In₄Se₃S [R3m], P = 1 GPa by r²SCAN+D3(BJ) (remark: without LO-TO splitting) → highest-frequency Γ mode without LO–TO splitting 273 cm⁻¹
Ca₂O₂BrCl₂ [C2/m] by r²SCAN → E_form -2.05 eV atom⁻¹
Rh₅Ti [Cmmm], -2% [001] uniaxial strain by LDA → DOS within ~0.2 eV of EF 1.046 states/eV per atom, total energy per atom referenced to zero strain 4.968 meV per atom, stress along the uniaxial loading direction (positive for tension) -5.932 GPa
Ti₂PbO₅ [Pmmn], P = 1.5 GPa by GW (G0W0 from PBE) → calculated band-gap energy 4.26 eV
Co₂SrGe₂ [I4/mmm] by PBEsol → E_form -0.47 eV atom⁻¹
MgK₂Cl₂I₂ [I4/mmm] by PBEsol → average electron effective mass 0.39 m0
NiRuCaSi₂ [I4̄m2] by r²SCAN → electrical resistivity at 300 K 13.3 μΩ-cm
Sn₄Ca₂Se₅S [Cmmm] by r²SCAN → V/N 26.6 Å^3/atom
Mn₂As [P4/nmm] by PET-OMat-S (machine-learned potential) (remark: without LO-TO splitting) → highest-frequency Γ mode without LO–TO splitting 308 cm⁻¹
P₄SeS [P1̄] by HSE06+D3(BJ) → E_form -0.02 eV atom⁻¹
SnGeSi₂O₈ [Immm] by LDA → E_form -2.52 eV atom⁻¹
WTaSi₂ [Amm2] by WC → DOS within ~0.2 eV of EF 0.565 states/eV per atom, Fermi-surface average of vF 3.549 10⁵ m/s
Al₄PBiSb₂ [P4̄m2] by r²SCAN → average electron effective mass 0.15 m0
SrSiTeO₆ [P6̄c2] by mBEEF → calculated Eg (direct) 4.342 eV
TiMgF₆ [Fm3̄m] by PBEsol (remark: doubtful) → average electron effective mass 5.75 m0
Na₃Cl₂Br [P3̄m1] by SevenNet-0+D3(BJ) (machine-learned potential) → V/N 23.0 Å^3/atom